{"compound": "EuSe", "space_group": "Fm-3m", "system": "on the lattice of EuS", "method": "r2SCAN", "mean Fermi velocity [10⁵ m/s]": 2.070, "largest spin moment on one atom [μB]": 6.478, "measured": "unstrained EuSe (NaCl type, Fm-3m): ordered moment = 6.96 μB (for Eu, extrapolated to 0 K)"}
{"compound": "TiAg", "space_group": "No. 129", "system": "on the lattice of TiCd", "method": "PBE", "remark": "doubtful", "mean Fermi velocity [10⁵ m/s]": 2.266}
{"compound": "L12 LuAl3", "space_group": "Pm-3m", "system": "-1% biaxial strain in the (001) plane", "method": "PBE", "remark": "doubtful", "mean Fermi velocity [10⁵ m/s]": 6.986}
{"compound": "Sn₃Sb", "space_group": "No. 6", "system": "on the lattice of Bi3Sb", "method": "PBE", "remark": "doubtful", "mean Fermi velocity [10⁵ m/s]": 7.320}
{"compound": "LaHg₂", "space_group": "No. 191", "method": "LAK", "remark": "doubtful", "mean Fermi velocity [10⁵ m/s]": 4.896}
{"compound": "MgAgAs-type ErNiSb", "system": "-1.5% biaxial strain in the (001) plane", "method": "PBEsol", "mean Fermi velocity [10⁵ m/s]": 0.513, "spin polarisation near the Fermi level [%]": -92.67, "largest spin moment on one atom [μB]": 2.636, "mean in-plane stress, positive in tension [GPa]": -3.378}
{"compound": "L12 Pt₃Ag", "space_group": "No. 221", "system": "+1.5% biaxial strain in the (110) plane, other dimensions held", "method": "LDA", "remark": "doubtful", "mean Fermi velocity [10⁵ m/s]": 3.976}
{"compound": "LaGaGe", "space_group": "No. 187", "method": "PBEsol+SOC", "mean Fermi velocity [10⁵ m/s]": 4.350}
{"compound": "NbN", "space_group": "Fm-3m", "method": "PBE", "mean Fermi velocity [10⁵ m/s]": 8.597, "energy relative to the P63/mmc structure [meV/atom]": 155.2}
{"compound": "hafnium nitride", "space_group": "No. 194", "system": "+1% biaxial strain in the (0001) plane", "method": "PW91", "remark": "doubtful", "mean Fermi velocity [10⁵ m/s]": 4.727}
{"compound": "RuGe", "space_group": "P63/mmc", "system": "started as NiAs type", "method": "PBEsol", "remark": "doubtful", "mean Fermi velocity [10⁵ m/s]": 1.975}
{"compound": "Ga2NSb", "space_group": "P-4m2", "method": "PBE+D3(BJ)", "mean Fermi velocity [10⁵ m/s]": 6.365}
{"compound": "B2 MnPd", "space_group": "No. 221", "method": "SCAN", "remark": "not the ground state; doubtful", "mean Fermi velocity [10⁵ m/s]": 5.519}
{"compound": "TiSSe", "space_group": "No. 160", "method": "LDA", "mean Fermi velocity [10⁵ m/s]": 2.041}
{"compound": "selenium", "space_group": "No. 51", "system": "+2.4% biaxial strain in the (100) plane", "method": "r2SCAN+D4", "remark": "doubtful", "mean Fermi velocity [10⁵ m/s]": 11.96}
{"compound": "PtPb", "space_group": "No. 194", "method": "PBE", "remark": "doubtful", "mean Fermi velocity [10⁵ m/s]": 7.798}
{"compound": "WMn₂Sn", "space_group": "No. 225", "system": "+3.6% biaxial strain in the (001) plane, other dimensions held", "method": "PBE", "mean Fermi velocity [10⁵ m/s]": 2.507, "energy relative to the unstrained cell [meV/atom]": 54.16, "mean in-plane stress, positive in tension [GPa]": 15.82}
{"compound": "full-Heusler Co₂FeSi", "method": "PBE", "mean Fermi velocity [10⁵ m/s]": 2.898, "shear modulus (Hill average) [GPa]": 78.52, "Young's modulus (Hill average) [GPa]": 208.6, "elastic constant C11 [GPa]": 252.8, "elastic constant C12 [GPa]": 177.6, "elastic constant C44 [GPa]": 127.9}
{"compound": "AuCu3-type ScIn₃", "system": "-3.6% uniaxial strain along [111], other dimensions held", "method": "LDA", "remark": "doubtful", "mean Fermi velocity [10⁵ m/s]": 5.681}
{"compound": "CuNi", "space_group": "P-6m2", "system": "at 7.5 GPa", "method": "PBEsol", "mean Fermi velocity [10⁵ m/s]": 3.437}
{"compound": "Cu₃In", "space_group": "No. 164", "method": "PBEsol", "mean Fermi velocity [10⁵ m/s]": 8.854}
{"compound": "moncheite (platinum ditelluride)", "system": "at 1.5 GPa", "method": "LDA", "remark": "doubtful", "mean Fermi velocity [10⁵ m/s]": 5.979}
{"compound": "rock-salt terbium nitride", "system": "+1.6% uniaxial strain along [111]", "method": "PBEsol", "mean Fermi velocity [10⁵ m/s]": 0.659, "largest spin moment on one atom [μB]": 6.016, "measured": "unstrained TbN (rock salt, Fm-3m): ordered moment = 7 μB (for Tb)"}
{"compound": "body-centered cubic gold", "method": "r2SCAN", "mean Fermi velocity [10⁵ m/s]": 14.64, "elastic constant C11 [GPa]": 144.2, "elastic constant C12 [GPa]": 154.1, "elastic constant C44 [GPa]": 54.86}
{"compound": "HfTiN2", "space_group": "P-6m2", "method": "PBEsol", "remark": "doubtful", "mean Fermi velocity [10⁵ m/s]": 4.235}
{"compound": "Cd₂Bi", "space_group": "No. 191", "system": "on the lattice of In2Bi", "method": "RPBE+SOC", "mean Fermi velocity [10⁵ m/s]": 6.488}
{"compound": "EuCa", "space_group": "No. 123", "method": "PBEsol", "remark": "not the ground state", "mean Fermi velocity [10⁵ m/s]": 2.204, "largest spin moment on one atom [μB]": 6.700}
{"compound": "Ag₂AuSn", "space_group": "No. 156", "system": "on the lattice of Ag2CuSn", "method": "LDA", "mean Fermi velocity [10⁵ m/s]": 9.875}
{"compound": "Pd₃Au", "space_group": "No. 221", "system": "on the lattice of Cu3Au", "method": "r2SCAN", "mean Fermi velocity [10⁵ m/s]": 3.724}
{"compound": "InBP₂", "space_group": "No. 187", "method": "rev-vdW-DF2", "mean Fermi velocity [10⁵ m/s]": 3.048}
{"compound": "TaN", "space_group": "P63/mmc", "system": "on the lattice of MoN", "method": "PBEsol", "remark": "doubtful", "mean Fermi velocity [10⁵ m/s]": 5.056}
{"compound": "hcp palladium", "system": "-1% biaxial strain in the (10-10) plane", "method": "r2SCAN", "remark": "doubtful", "mean Fermi velocity [10⁵ m/s]": 2.511}